Computed values

crystal	space group	functional	lowest ω_opt(Γ) (< 0 if imaginary) [1/cm]
HgMg2N2	#139	PBEsol	118.8